Compound  Space group  Case  Theory  Core-level binding energy referenced to the Fermi level [eV]
NiSi2 (nickel disilicide)  #225  Ni 2p3/2 level  DFT-HSE06  852.51